First-principles data

Compound  Method  Remark  Step-down rate per path via exchange with a step-edge atom at 25 °C [s⁻¹]  Step-down rate per path via exchange with a step-edge atom at 100 °C [s⁻¹]  Step-down rate per path via exchange with a step-edge atom at 250 °C [s⁻¹]  Step-down rate per path via exchange with a step-edge atom at 400 °C [s⁻¹]
a single Ag adatom at an A step (with a square microfacet) of Al(111)  transition-state theory on r²SCAN+rVV10  this method missed its lab check on barriers; the prefactor is assumed, and may be tenfold off; only a scale, as the barrier is under 3 kT  2.7e+11  3.8e+11  5.5e+11  6.7e+11